DFT results

KSr3SiCl3 (No. 221)
functional: r2SCAN+rVV10
calculated Kane energy parameter of the lowest vertical band-to-band transition: 1.14 eV
calculated optical absorption edge minus bandgap: 0.02 eV

TaI2Cl2 (No. 71)
functional: r²SCAN
calculated Kane energy parameter of the lowest vertical band-to-band transition: 0.04 eV
calculated optical absorption edge minus bandgap: 0.62 eV

Na4BaSb2 (R-3m)
functional: r2SCAN+rVV10
calculated Kane energy parameter of the lowest vertical band-to-band transition: 3.90 eV
calculated optical absorption edge minus bandgap: 0.07 eV

herzenbergite (SnS)
functional: r²SCAN
calculated Kane energy parameter of the lowest vertical band-to-band transition: 2.71 eV
calculated optical absorption edge minus bandgap: 0.29 eV